First-principles data

Q: What does all-electron r2SCAN ΔSCF on r2SCAN+rVV10 geometries give for a Sb atom (bonded to 3 I) of gaseous antimony triiodide (SbI3) (isolated molecule) (remark: its lab check passed, but lacked some of these elements)?
A: The Sb 3d5/2 binding energy shift relative to Sb bonded to 3 H in gas-phase SbH3 is 1.06 eV.